First-principles data

Task: estimate the DD-PBE0 result for a-InGaZnO4 (cooled at 270 K/ps) with interstitial F (fluoride site at q = -1, bond lengths F–Ga 2.02 Å and F–In 2.32 Å, E_F at the CBM, referenced to ½F2) (remark: a learned potential made the glass; not checked against measurements; one site in one model).
Answer: energy required to form the defect in charge state -1 -3.44 eV

Task: estimate the r2SCAN+rVV10//rev-vdW-DF2 result for CH3CCH2(ads) on Mo(110) (remark: the same calculation in rev-vdW-DF2 missed its lab check; some starts fell apart, so it may be short-lived).
Answer: energy of formation from CH4(g) and H2(g) 1.42 eV

Task: estimate the r2SCAN result for an interstitial N2 molecule in amorphous In-Ga-Zn oxide (In:Ga:Zn = 1:4:1) (mean over sites beside voids, Fermi level at the conduction band minimum, against N2 gas) (remark: a learned potential made the glass; not checked against measurements; without dispersion).
Answer: energy required to form the defect in charge state 0 1.07 eV

Task: estimate the HISS result for an interstitial O2 molecule in amorphous In-Ga-Zn oxide (In:Ga:Zn = 1:2:1) (at a site beside a void where it rests at charge 0 as a triplet O2 molecule, with O bonded to no metal, and O bonded to no metal, Fermi level at the conduction band minimum, against O2 gas) (remark: a learned potential made the glass; not checked against measurements, and a related check on crystals missed; without dispersion; one site in one model).
Answer: energy required to form the defect in charge state 0 0.49 eV, energy required to form the defect in charge state -1 -0.48 eV and energy required to form the defect in charge state -2 -1.24 eV

Task: estimate the optB88-vdW//rev-vdW-DF2 result for the cyclic adsorbate cyclo[C(C)CCHCHCH] on an Ir(111) slab (remark: the same calculation in rev-vdW-DF2 missed its lab check).
Answer: energy of formation from CH4(g) and H2(g) 6.71 eV

Q: What does HISS give for the fluorine-on-oxygen substitutional defect in amorphous indium-gallium-zinc oxide (In:Ga:Zn molar ratio of 3:2:1) (O site, originally CN = 4 with r(O–Ga) = 1.88, 1.89 Å and r(O–In) = 2.25, 2.29 Å, E_C − E_F = 0, w.r.t. ½F2 and ½O2) (remark: a learned potential made the glass; not checked against measurements; one site in one model)?
A: The energy required to form the defect in charge state +1 is -0.02 eV.

Task: estimate the r2SCAN result for V_O near the a-HfO2/a-SiO2 interface (0.3 Å from interface 1 in a-HfO2, coordinated by 1 Hf and 1 Si, E_F at the a-HfO2 VBM, chemical potential referenced to O2 molecules) (remark: one site in one model; a lower structure may be missing; not checked against measurements).
Answer: formation energy of the +2 charge state 0.91 eV

Task: estimate the HSE06 (relaxed in HSE06) result for fluorine substituting for oxygen in amorphous indium gallium oxide with In:Ga = 1:2 (O position with first-shell Ga at 1.84, 1.88 Å and In at 2.17 Å in the undefected host, E_F at the CB minimum, (1/2)F2 and (1/2)O2 as energy references) (remark: a learned potential made the glass; not checked against measurements; one site in one model).
Answer: energy required to form the defect in charge state +1 -0.24 eV